First-principles data

orthorhombic TiGeSi [Cmcm, orthorhombic]
functional: r²SCAN
Wulff shape elongation: 1.1
degree of flatness of the equilibrium particle shape: 1.15
dominant facet family's share of the equilibrium crystal shape (ECS) area: 18 %
mean surface energy of the equilibrium morphology: 1.387 J/m²
ΔEf (5 nm particle): -0.309 eV per atom
equilibrium morphology sphericity: 0.95

trigonal ZnB2C8N8 [P-3m1, trigonal]
functional: r2SCAN+rVV10
incompressibility: 22 GPa

orthorhombic La3BiO6 [Ibca, orthorhombic], (111) facet
functional: r²SCAN
E_surf: 0.62 J/m²

InSbTe3 [R3m]
functional: r2SCAN+rVV10
minimum anti-site pair energy: -0.09 eV